Simulation summary

- Ru2FeSn [Fm-3m]: r2SCAN meta-GGA bulk modulus K 219 GPa